Computed values

Si-N bond breaking by OH⁻ (aqueous, SiO_xN_y cluster model Si(OSiH3)3-NHSiH3), 3 further explicit waters, etchant at 1 mol/L, associative path | ωB97M-V/SMD//B3LYP-D4 (remark: this method missed its lab check) | relative electronic energy of the product complex (separated reactants set to zero): -112.7 kJ/mol
gas-phase dissociative electron attachment e⁻ + SiCl4(NHMe2) → SiCl3(NHMe2) + Cl⁻ | PBE0-D3(BJ)//ωB97X-D3(BJ) (remark: not checked against measurements) | minimum energy thermochemically required for the reaction at 0 K: 0.57 eV
L21 Cu2ZrIn, r2SCAN structure | r²SCAN+SOC + Boltzmann transport with a constant mean free path (remark: not checked against measurements) | transverse orbital magnetoresistance Δρ/ρ at Bλ = 100 T nm (averaged over three axes): 0.20 % | transverse orbital magnetoresistance Δρ/ρ at Bλ = 1000 T nm (averaged over three axes): 11 % | longitudinal orbital MR ratio [ρ(B) − ρ(0)]/ρ(0) at Bℓ = 100 T nm, three-axis mean: 0.27 % | longitudinal orbital MR ratio [ρ(B) − ρ(0)]/ρ(0) at Bℓ = 1000 T nm, three-axis mean: 14 %
O vacancy with 2 added H atoms near the amorphous Al2O3/bixbyite In2O3(001) interface, 2.4 Å into the bixbyite In2O3 from interface 1 | r²SCAN (remark: one site in one model; the passivant doesn't stay bonded at the defect; a nearby site is lower; a lower state of another sort isn't counted; its depth differs with its charge; the same calculation in HSE06 missed its lab check) | thermodynamic charge transition level ε(+4/+2) above the valence-band maximum of bixbyite In2O3: 1.24 eV
gas-phase dissociative ionization e⁻ + RhMe → Rh + CH3⁺ + 2 e⁻ | B2GP-PLYP-D3(BJ)//ωB97X-D3(BJ) (remark: not checked against measurements; a ground state's spin is unsure; an atom's spin-orbit lowering may be too small) | minimum energy thermochemically required for the reaction at 0 K: 12.10 eV
amorphous Si3N4 with 4.3 NH2 and 4.3 NH per nm², F atom (in F5Mo; bonded to Mo; F-Mo 1.92 Å) of reacted MoF6 (split into F5Mo (on N) and F (on Si)), coverage 0.86 per nm² | r²SCAN ΔSCF on r²SCAN+rVV10 geometries (remark: its lab check passed, but had no case like this; one small patch, and a learned potential made the glass; the surface is metastable, as it has a lower form; other products may be lower; less sure, as electrons probably drifted into a level that the hole pulls down) | F 1s binding energy (referenced to the vacuum level of the adsorbate-free surface, calibrated to one measured line): 687.43 eV
Si2N2O on a Si(001) substrate, Si dangling bond (backed by three Si, a centre of the Pb family) near the interface, 0.8 Å into the Si from interface 1, total charge 0, reaction: Si-H + H′2 → Si-H′ + HH′ | RPBE (remark: one path at one site in one model; the same calculation in HSE06 missed its lab check) | forward reaction barrier: 2.28 eV | reverse activation energy: 2.32 eV | total-energy change from initial to final state: -0.04 eV
otherwise Cl-covered Si(001)-2×1, reaction SiH2(g) → SiH2* (addition to dangling bonds; the Si atom bridges the two sites) at the two atoms of one dimer (bare Ge and bare Ge), 2.36 nm² cell | r²SCAN+rVV10 (remark: a structure isn't fully relaxed) | change in the product's energy relative to the separated reactants on including ZPE: 0.16 eV
adsorbed cyclo-C(CH2CH3)CH2CH2CHCH on the (111) surface of iridium | optB88-vdW//rev-vdW-DF2 (remark: the same calculation in rev-vdW-DF2 missed its lab check) | energy of formation from CH4(g) and H2(g): 4.65 eV
clean (100) face of TiN versus amorphous Si3N4 carrying 4.3 NH2 and 4.3 NH groups per square nanometer, initial uptake of tricarbonyl(2,3-dimethylbutadiene)ruthenium after the inhibitor butanethiol (100 Pa; a layer with a one-molecule gap in each cell wherever it stays), precursor at 10 Pa | transition-state theory on rev-vdW-DF2//r²SCAN+rVV10 (no better than guessing on published processes) (remark: this method missed its lab check on sticking probabilities; first steps on ideal surfaces, not a film's selectivity; one patch of a glass that a learned potential made; the slab has a lower form; this approach missed its lab check on selectivity; uptake on TiN(100) is rough) | lg of the uptake rate on TiN(100) relative to that on Si3N4, at 150 °C: -21.4 | lg of the uptake rate on TiN(100) relative to that on Si3N4, at 250 °C: -17.9 | lg of the uptake rate on TiN(100) relative to that on Si3N4, at 350 °C: -15.5
substrate-free ultrathin HfO2 film (polar orthorhombic Pmn21 parent phase, (101) orientation, 8 cation layers), indexed on a 3.4 × 5.1 × 3.8 Å cell, bare, faces named by its polarization as cut | r²SCAN+rVV10 (remark: not checked against measurements; the film left that phase as it relaxed, and what it became depends on the search) | interlayer spacing between cation layers 7 and 8 (numbered from the positively polarized surface): 2.533 Å
Al(C2H5)3* + ScCl3* → Al(C2H5)3Cl* + ScCl2* step on the (111) surface of Al3Sc with mixed Al/Sc termination | optB88-vdW//rev-vdW-DF2 (remark: this method puts whole depositions too far uphill) | reaction energy for separately adsorbed reactants and products: 1.09 eV
sublimation Ti2(C6H18N4Si)2(NMe2)4(s) → Ti2(C6H18N4Si)2(NMe2)4(g) (C6H18N4Si has SMILES CN(C)[Si]([N-2])(N(C)C)N(C)C), molecular crystal, space group P-1, 1 formula unit per primitive cell | rev-vdW-DF2 (remark: this method missed its lab check on differences between like compounds; probably too high, as the crystal has no thermal expansion or disorder) | sublimation entropy ΔS_sub at 298 K and 1 bar: 287 J/(mol K)
InGaZnO4 (amorphous, quench rate = 3 K/ps), O atom (of a hydroxyl; neighbours Zn at 2.11 Å (which has 5 O), In at 2.24 Å (6 O), Zn at 2.48 Å (5 O); H at 0.988 Å; 0.99 Å from the defect) at interstitial H (charge -1; as a hydroxyl; nearest metals In at 2.5 Å, In at 2.5 Å, In at 2.7 Å, Zn at 2.8 Å and Zn at 2.8 Å) | r²SCAN ΔSCF (remark: a learned potential made the glass; it may ionize in a larger cell; metals trap two of the electrons, and in HSE06 such forms are almost never as stable as charge +1; includes a lasting rearrangement of the glass; without the cell's charged background, about 0.2 eV higher per unit of positive charge) | core-electron binding energy shift ΔCEBE of O 1s from the O mean in the defect-free film: 0.46 eV
rock-salt YS [Fm-3m] | r²SCAN (remark: not checked against measurements) | ρ₀ × λ, isotropic constant electron mean free path: 10.0 ×10⁻¹⁶ Ω m²
Rh_4/β-Mo2N(001) (bare surface), unreacted with the surface | RPBE (remark: the same calculation in r2SCAN+rVV10 missed its lab check) | energy of the heaped or upright form less the flat-lying form: 0.84 eV